C on an outer site of N in free-standing monolayer WSi2N4; HSE06; favored charge state with the Fermi energy at the gap centre -1 e; largest stable q (signed) 0.00 e; lower end of the range of stable charges -1 e
Cl_S + Cl_S defect pair, side by side in one S plane, in free-standing 1L 2H-MoS2; HSE06; favored charge state with the Fermi energy at the gap centre 1 e; largest stable q (signed) 2 e; lower end of the range of stable charges 0.00 e
Nb_Pd point defect in a free-standing Cairo-pentagonal PdSe2 monolayer; HSE06 (remark: a charge is only barely stable); favored charge state with the Fermi energy at the gap centre 0.00 e; largest stable q (signed) 1 e; lower end of the range of stable charges -1 e
W_Mo–H_ad complex in free-standing monolayer 2H-MoTe2; HSE06; favored charge state with the Fermi energy at the gap centre 1 e; largest stable q (signed) 1 e; lower end of the range of stable charges -1 e
Zn on Se's site in free-standing monolayer 2H-WSe2; HSE06; favored charge state with the Fermi energy at the gap centre 0.00 e; largest stable q (signed) 1 e; lower end of the range of stable charges -1 e